WRh<sub>2</sub>Co in Ama2, orthorhombic by r2SCAN -> density of states within about 0.4 eV of the Fermi energy 0.568 states/eV per atom, spin polarization P close to the Fermi level -6.66 %, largest single-site spin moment (m<sub>max</sub>) 1.400 Bohr magnetons
CaMo6S8 in R-3, I substituting for S (next to 1 Ca and 3 Mo), 12.5% I by r2SCAN -> density of states within about 0.4 eV of the Fermi energy 0.404 states/eV per atom